Simulation summary

B4 ZnO, Sc at the Zn position (Sc_Zn), in the q = +1 charge state by r²SCAN → distance from Sc to O (the 3 nearest O) 1.99 Å, stretching force constant between Sc and O (the 3 nearest O) 10.7 eV/Å², distance from Sc to O (the 4th nearest O) 2.01 Å, stretching force constant between Sc and O (the 4th nearest O) 9.8 eV/Å²
rocksalt MgO, Sc at the Mg position (Sc_Mg), in the q = +1 charge state by GGA-PBEsol → distance from Sc to O (the 6 nearest O) 2.10 Å, stretching force constant between Sc and O (the 6 nearest O) 3.6 eV/Å²